Simulation summary

formula & space group & system & theory & remark & result \\
\hline
a-In-Zn-O (cation ratio In:Zn = 1:3) & - & O vacancy (charge +1; the missing O was bonded to 4 Zn; nearest metals Zn at 1.9 Å, Zn at 2.1 Å, Zn at 2.3 Å, Zn at 2.4 Å and Zn at 3.4 Å) & HSE06 on r2SCAN geometries & not checked against measurements; a learned potential made the glass; the structure isn't a minimum in HSE06; it may ionize in a larger cell; this form is never the stable one in HSE06 & standard deviation of the whole ESR pattern from In, Ga and H hyperfine splittings 10.9 mT; standard deviation of the whole ESR pattern from In, Ga and H hyperfine splittings (without the nucleus that adds most) 7.8 mT; participation ratio of the spin (as a share of a cell of about 150 atoms) 0.081 \\
regular Al-O bond near the a-Al$_{2}$O$_{3}$/a-InGaZn$_{4}$O$_{7}$ interface & - & 1.3 Å into the amorphous Al2O3 from interface 2, total charge 0, reaction: Al-O + H2 → Al-H + H-O & RPBE & one path at one site in one model; not checked against measurements & reaction energy (final less initial state) 2.05 eV \\
amorphous In-Ga oxide (In:Ga = 1:5) & - & In atom (bonded to 6 O; 3.51 Å from the defect) at an O vacancy holding one H (charge -1; as H on metal; the missing O was bonded to 1 In and 3 Ga; nearest metals Ga at 1.5 Å, Ga at 2.1 Å, Ga at 2.1 Å, In at 2.3 Å and In at 3.5 Å) & HSE06 on r2SCAN geometries & such values missed their lab check, which had only other elements; a learned potential made the glass; metals trap two of the electrons, and in HSE06 such forms are almost never as stable as charge +1; the sign means little, as η is near 1 & quadrupole coupling C_Q of ¹¹⁵In -154 MHz \\
Ba-Rh-Pb compound BaRh$_{3}$Pb$_{6}$ & Cmcm & r2SCAN structure, axes c < a < b & r2SCAN + Boltzmann transport with a constant relaxation time & this method missed its lab check on Hall coefficients for a constant mean free path; the mean Hall coefficient's sign depends on the scattering that is assumed; so anisotropic that a polycrystal's value can lie far from the mean & ordinary weak-field Hall coefficient at 295 K (negative if electron-like) (field along a) 3.11 ×10⁻¹⁰ m³/C; ordinary weak-field Hall coefficient at 295 K (negative if electron-like) (field along b) 4.42 ×10⁻¹⁰ m³/C; ordinary weak-field Hall coefficient at 295 K (negative if electron-like) (field along c) 4.22 ×10⁻¹⁰ m³/C; ordinary weak-field Hall coefficient at 295 K (negative if electron-like) (averaged over directions) 3.92 ×10⁻¹⁰ m³/C \\
a-InGaZnO$_{4}$ (cooling rate 270 K/ps) & - & O atom (bonded to 1 In and 3 Zn at 1.92 to 2.23 Å), defect-free, quenched sample 4 & LAK on r2SCAN geometries & such values missed their lab check; a learned potential made the glass & quadrupole coupling C_Q of ¹⁷O -2.07 MHz \\
gas-phase reaction between WO$_{2}$Cl$_{2}$ and HI yielding the addition product WO(OH)Cl$_{2}$I & - & - & ωB97X-D3(BJ) & - & reaction entropy at 298 K and 1 bar -134.3 J/(mol K); zero-point contribution to the reaction enthalpy 14.5 kJ/mol \\
the gas-phase ion-pair formation e⁻ + SiMe3(OEt) → SiMe3⁺ + OEt⁻ + e⁻ & - & - & B2GP-PLYP-D3(BJ)//ωB97X-D3(BJ) & not checked against measurements & thermochemical threshold energy at 0 K 9.58 eV \\
gaseous AlBr2(C2H4) & - & name: dibromo(ethylene)aluminium & ωB97M-V//ωB97X-D3(BJ) & not checked against measurements & adiabatic electron affinity 2.22 eV \\